nickel tin antimonide (Ni2SnSb) (P-6m2), V_Ni^0 center, pure-element reservoirs, 32-atom supercell by DFT-HSE06 (remark: doubtful: it includes the strain energy of another functional's geometry) => formation energy 1.03 eV
strontium vanadium oxide (Sr2V2O7) (P-1), v_O^0 center (site 1 of 7), pure-element reservoirs, 44-atom supercell by r2SCAN+D3(BJ) (remark: doubtful: it includes the strain energy of another functional's geometry) => formation energy 4.44 eV
AgCu7 (Cmmm), neutral C interstitial, 32-atom cell, Cu-rich by PET-MAD-S 1.6 (machine-learned potential) => formation energy 2.08 eV
intermetallic V3Co13 (Amm2), v_Co^0 center (site 6 of 7), V-rich environment, 32 atoms per supercell by MACE-MPA-0 (machine-learned potential) => formation energy 1.82 eV
Sc4PdGa3 (P4/mmm), neutral Sc vacancy (14-fold site), 32-atom cell, from the pure elements by DFT-PBEsol => formation energy 2.03 eV
InAl7PAs7 (Cm), neutral H interstitial, 32-atom cell, from the pure elements by optB88-vdW (remark: doubtful: it includes the strain energy of another functional's geometry) => formation energy 2.01 eV
Pd5AuAs (P4/mmm), neutral Au vacancy, 28-atom cell, from the pure elements by rMS-RPBEl (remark: doubtful: it includes the strain energy of another functional's geometry) => formation energy 1.86 eV
intermetallic SrCaGa4 (F-43m), Sr_Ca^0 center, pure-element reservoirs, 48-atom supercell by DFT-HSE06 (remark: doubtful: it includes the strain energy of another functional's geometry) => formation energy 0.09 eV